Calculated properties

Compound; Space group; Theory; Average volume per atom [Å^3/atom]
NpPd2Sb; P21/m; r2SCAN+rVV10; 20.3